According to DFT-PBEsol, GaB2NAs2 (P3m1) has a lattice constant a of 3.317 Å, a lattice constant c of 8.187 Å, a ρ of 5.433 g cm⁻³, a mean nearest-neighbour distance of 1.879 Å and a mean nearest-neighbour (NN) separation for boron of 1.800 Å.
According to TM, the Mg-Ga-Bi compound MgGaBi (F-43m) has a mean atomic volume of 26.0 Å³ per atom.
According to DFT (LDA), NbOsSb (F-43m) has a calculated lowest direct bandgap of 1.462 eV.
According to DFT-r2SCAN, the Hf-V-Pd compound HfV2Pd2 (Cmcm) has an electronic DOS in a window of about ±0.4 eV centered on the Fermi energy of 0.882 states/eV per atom, a maximum phonon frequency at Γ (simulation cell) of 273.4 cm-1 and a ΔH_mix relative to V3Pd2 (I4/mmm) and Hf3Pd2 (I4/mmm) of 37.10 meV/atom.
At the HSE06+BSE level, the magnesium zinc fluoride MgZn2F6 (P-31m) (under an applied pressure of 16 GPa) shows a lowest direct exciton binding energy of 1.573 eV, an energy of the lowest optically active exciton of 6.700 eV and a BSE refractive index at 589 nm of 1.533.
According to SOGGA, Pb2SiGe3 (Cm) has an electronic DOS in a window of about ±0.2 eV centered on the Fermi energy of 0.109 states/eV per atom.
At the DFT-PBEsol level, AlB2P2As (I-4m2) (+3% equibiaxial strain in (100)) (remark: without LO-TO splitting) shows an ω_max(Γ) of 663 cm-1.
According to DFT-PBEsol, the Y-Cu-Al-Sn compound Y3CuAl3Sn2 (P-62m) has a ρ(300 K) of 30.6 uOhm cm.
At the DFT-r2SCAN level, Pb4CGe3 (Amm2) shows a calculated VBM–CBM gap of 0.00 eV.
At the DFT-PBEsol level, MgAu2SiSe4 (Pmn21) (remark: doubtful) shows a ⟨ε∞⟩ of 9.010 and a directionally averaged long-wavelength refractive index of 3.002.
According to DFT-PBEsol, the indium aluminum phosphide In3AlP4 (I-42m) (-1.6% equibiaxial strain in (100)) has a frequency of the lowest Γ-point optical mode (negative values denote imaginary frequencies) of 69.77 cm-1.
According to optPBE-vdW, the lanthanum silver nitride LaAgN (P4/nmm) (remark: without LO-TO splitting) has an ω_max(Γ) of 407 cm-1.